{"compound": "gaseous In(allyl)2⁻", "system": "singlet, anion of: bis(allyl)indium", "method": "ωB97X-D3(BJ)", "zero-point energy [eV]": 3.712}